DFT results

Formula, Symmetry, System, Functional, Result
Ba3MgTi2O8, "P-3m1, trigonal", -, r2SCANh, computed energy band gap 5.98 eV
Hf4Os7Ge6, Im-3m, -, PBE, magnetic moment 0.00 μ_B/atom
RbAgPO4, "Pccm, orthorhombic", -, r2SCAN, volume 18.4 Å³ per atom
K2PdC2, P-3m1, -, r2SCAN, clamped-ion permittivity ε∞ computed with the r2SCAN functional 4.94
β-CeZnPO, -, -, r2SCAN+rVV10, computed lowest direct bandgap 0.48 eV
MgCo6P4, "P-6m2, hexagonal", -, PBE, magnetic moment 0.00 μ_B/atom
ClO2, "Pbca, orthorhombic", -, r2SCAN+D4, crystallographic density Dx 2.39 g/cm3; E_hull (compound itself excluded from the hull) 200 meV/atom
CsSbBr6, C2/c, -, HSE06, computed energy band gap 2.06 eV
tetragonal KBiTi2O6, P4mm, -, DD-r2SCANH with spin-orbit coupling, Eg^dir − Eg (DD-r2SCANH) 0.40 eV
RbSi3As3, P2/m, -, r2SCAN, rigidity modulus 19 GPa; Young modulus 48 GPa
NbBe4Si, "P-6m2, hexagonal", -, r2SCAN, formation energy -0.12 eV/atom
RbLi5O2F2, C222, -, PBE, magnetic moment 0.00 μ_B/atom
Li4AsI, "I41/amd, tetragonal", nonmagnetic calculation, r2SCAN, formation energy -0.97 eV/atom
AgBiSCl2, "Cmcm, orthorhombic", -, HSE06, computed lowest direct bandgap 1.97 eV
KNaLiP, "F-43m, cubic", -, derived from G0W0 with the Wannier-Mott model (from r2SCAN), computed absolute deviation of the optical gap from 3.1 eV 0.22 eV
Na10Mn13P12, P4mm, -, r2SCAN, formation energy -0.66 eV/atom